Crystal	Space group	Theory	Largest principal effective mass of holes [m0]	Energy separation between the highest and second-highest valence bands at the VBM k-point [eV]	Smallest splitting between the lowest and next conduction bands near the conduction band minimum [eV]	Minimum splitting between the top two valence bands near the VBM [eV]	Averaged effective mass of the heavier carrier type (electron or hole) [m0]
CaZnAsH	P4/nmm	r²SCAN	5.50	0.00	0.00	0.00	0.82